cubic Laves phase Mg2La by GGA-PBEsol -> density of states within about 0.2 eV of the Fermi level 0.931 states/eV per atom
hexagonal CuCd4As3 (P-6m2, no. 187) by PET-OMat-S (machine-learned potential) (remark: without LO-TO splitting) -> highest zone-center phonon frequency 189 cm-1
cubic Rb4MoS4 (P-43m, no. 215) by PET-OMat-S (machine-learned potential) -> formation energy -0.88 eV/atom
cubic Pd3Al (Pm-3m, no. 221), fixed Ni3Al cell by EAM (force field) -> lowest optical phonon at the zone centre (negative if imaginary) 179.5 cm⁻¹
W2MoSi6 (C222), -3% biaxial strain in the (010) plane by GGA-PBE -> volume 13.0 Å³/atom
orthorhombic tungsten phosphide by AM05 -> density of states within about 0.2 eV of the Fermi level 0.410 states/eV per atom
monoclinic ordered Hf0.5Zr0.5O2 (Pc, no. 7), +1% (100) biaxial strain by DFT-LDA -> longest distance from O to its first shell of neighbours 2.243 Å, strain normal to the (100) plane -0.780 %
rhombohedral Sc2InGaO6 (R3, no. 146), uniaxial strain ∥ [0001]: -3%, transverse dimensions constant by GGA-PBE -> hole mass (harmonic mean over directions) 1.477 m_e
Hf2Zr2NbN5 (R3m) by SevenNet-0 (machine-learned potential) -> formation energy -1.60 eV/atom
trigonal CSi3 (P3m1, no. 156), [0001]–[1-100] shear strain: +3.6% by GGA-PBEsol -> density of states within about 0.2 eV of the Fermi level 0.251 states/eV per atom, mean Fermi velocity 5.737 10⁵ m/s, energy relative to the unstrained cell 3.452 meV/atom, shear stress 2.159 GPa
zinc-blende Si0.5Ge0.5 by PET-OMAD-S (machine-learned potential) -> shear modulus (Hill average) 46.46 GPa, Young's modulus (Hill average) 116.0 GPa, elastic constant C11 121.0 GPa, elastic constant C12 54.42 GPa, elastic constant C44 58.06 GPa
trigonal PtNiGe3 (P3m1, no. 156) by GGA-PBE (remark: doubtful: it includes the strain energy of another functional's geometry) -> formation energy -0.13 eV/atom